First-principles data

When monoclinic Ca2Ga6Ir (space group C2/m) is calculated with r²SCAN, the elastic constant (C44) is 61.3 GPa, the elastic constant (C55) is 44.6 GPa, the elastic constant (C66) is 46.6 GPa, the elastic constant (C15) is -4.0 GPa, the elastic constant (C25) is 10.2 GPa and the elastic constant (C35) is 7.8 GPa.